First-principles data

Within PBEsol on r2SCAN geometries, Rh_i in amorphous Ti35Al15N50 (seeded in the largest open-volume sites and relaxed, site-averaged) (remark: not checked against measurements; a learned potential made the glass) is found to have a solution energy (against bulk Rh) of 0.68 eV.

Within PBEsol on r2SCAN geometries, interstitial Ge in MoSi2 (space group I4/mmm) (remark: not checked against measurements; may not be converged with the cell's size; a lower, disordered structure isn't counted; it pushes an atom of Si off its site) is found to have a solution energy (against bulk Ge) of 5.86 eV.